{"compound": "K atom occupying an Ti site in amorphous Ti42C17N41", "system": "mean value over the sites sampled", "method": "r2SCAN", "remark": "not checked against measurements; a learned potential made the glass", "substitutional defect formation energy (bulk K and bulk Ti reservoirs) [eV]": 5.38}
{"compound": "4H-silver", "space_group": "#194", "method": "RPBE + Boltzmann transport", "ρ_ph along the a axis at 373 K [micro-ohm cm]": 3.00, "electron-phonon resistivity at 373 K along [001] [micro-ohm cm]": 2.92, "direction-averaged phonon-limited resistivity at 373 K [micro-ohm cm]": 2.97}
{"compound": "OH adsorbed on Si-terminated PtSi(011) (axes b < a < c)", "method": "r2SCAN+rVV10//rev-vdW-DF2", "remark": "the same calculation in rev-vdW-DF2 missed its lab check", "ΔE_form (ref. H2O(g) and H2(g)) [eV]": -1.70}
{"compound": "the gas-phase ion-pair formation e⁻ + Ru(Me-amd)2 → Ru(Me-amd)⁺ + Me-amd⁻ + e⁻", "system": "Me-amd: N,N'-dimethylacetamidinato", "method": "ωB97M-V//ωB97X-D3(BJ)", "remark": "not checked against measurements", "E_th (thermochemical, 0 K) [eV]": 8.49}
{"compound": "gas-phase reaction AlCl3 → AlCl2 + Cl", "method": "PBE0-D3(BJ)", "remark": "not checked against measurements", "bond strength as the dissociation enthalpy at T = 298 K [kJ mol⁻¹]": 468.3, "ΔrS(298 K, 1 bar) [J/(mol K)]": 142}
{"compound": "B4 zinc oxide", "system": "Mo replacing Zn (Mo_Zn), defect charge +4, concentration 1e20 cm⁻³, carrier-phonon scattering not included", "method": "PBEsol (partly with r2SCAN force constants) + T-matrix and Boltzmann transport", "remark": "the same calculation in r2SCAN missed its lab check on dopants that give free carriers; the change in the bonds probably reaches beyond the atoms calculated; rough, as a distortion around the defect is nearly unstable", "average inverse relaxation time for phonon-defect scattering at 1.5 THz (mass term only) [ns⁻¹]": 0.29, "average inverse relaxation time for phonon-defect scattering at 2 THz (mass term only) [ns⁻¹]": 1.4, "average inverse relaxation time for phonon-defect scattering at 3 THz (mass term only) [ns⁻¹]": 11, "average inverse relaxation time for phonon-defect scattering at 4 THz (mass term only) [ns⁻¹]": 8.2}
{"compound": "IGZO (InGaZnO4)", "space_group": "#10", "system": "Zn-Mg pair (Zn_Ga–Mg_Zn), Ga and Zn ordered in rows, charge -1, atom: Zn with 5 O at 1.98 to 2.34 Å, part of the defect", "method": "r2SCAN ΔSCF", "remark": "such values missed their lab check, which had only other elements", "change in zinc 2p binding energy from its perfect-crystal value [eV]": -0.53, "initial-state contribution to the Zn 2p core-level shift relative to the perfect crystal [eV]": -0.53, "final-state contribution to the Zn 2p core-level shift relative to the perfect crystal [eV]": 0.00}
{"compound": "gaseous MnI(CO)5", "system": "name: pentacarbonyliodomanganese", "method": "binary-encounter-Bethe (BEB) theory on Hartree-Fock orbitals with an ωB97M-V threshold", "remark": "not checked against measurements; its ionization threshold is unsure; Hartree-Fock's electronic state may differ from DFT's", "total electron-impact ionization cross section at 10 eV [Å²]": 0.795, "total electron-impact ionization cross section at 12 eV [Å²]": 2.07, "total electron-impact ionization cross section at 15 eV [Å²]": 3.95, "total electron-impact ionization cross section at 20 eV [Å²]": 6.80, "total electron-impact ionization cross section at 30 eV [Å²]": 12.7, "total electron-impact ionization cross section at 50 eV [Å²]": 18.2}